vacancy-ordered double perovskite Cs2SnI6(111) surface, 20.9 Å film / HSE06@PBE / calculated smallest direct gap: 1.113 eV
trigonal HgZnSeTe(11-20) surface (space group P3m1), 6.4 Å film / HSE06 hybrid DFT / electron affinity: 3.65 eV
rhombohedral Pb2SSe(11-20) surface (space group R-3m), 4.2 Å film / GGA-PBEsol / electron affinity: 3.19 eV
trigonal In3GaTe2Se2 (space group P3m1), Si substituting for In (next to 1 In and 3 Se), 1 in 12 / PBE+D3(BJ) / lattice constant a: 4.125 Å / lattice constant c: 16.56 Å / mean distance from the doped site to its 4 nearest neighbours: 2.437 Å / change in volume per atom: -1.001 %
triclinic In2GaAlSe3S3 (space group P1) / PBE+D4+SOC (remark: doubtful: the gap is so narrow that the bands may be inverted) / hole mass (harmonic mean over directions): 0.788 m_e
monoclinic TiGeSi(001) surface (space group C2/c), 6.5 Å film / GGA-PBE / mean distance to the nearest neighbour: 2.567 Å / distance between the film's outermost nuclei: 4.765 Å / shortest distance between two atoms: 2.458 Å
PbCl2, isolated sheet / PW91 / ionization energy: 7.38 eV
tetragonal RuNiSi4(101) surface (space group P4/mmm), 6.4 Å film / GGA-PBE / mean distance to the nearest neighbour: 2.330 Å / distance between the film's outermost nuclei: 4.511 Å / shortest distance between two atoms: 2.273 Å